Simulation summary

We ran transition-state theory on rev-vdW-DF2//r2SCAN+rVV10 on dicarbonyl(methylcyclopentadienyl)(nitrosyl)molybdenum adsorbed on a full inhibitor layer of acetylacetone (enol) (bound by Hacac → C5H7O2* + ½ H2; 2.7 per nm²), less one molecule per cell, on bare W(110) slab (1.48 nm² periodic slab model) (remark: not checked against measurements; the adsorbed molecule has taken so much charge that it has all but reacted; with estimated vibrations) and found that its Arrhenius activation energy for molecular desorption (250 °C) is 5.85 eV, its log10 of the molecular desorption rate constant in s⁻¹ at 150 °C is -47.6, its log10 of the molecular desorption rate constant in s⁻¹ at 250 °C is -34.2 and its log10 of the molecular desorption rate constant in s⁻¹ at 350 °C is -25.2.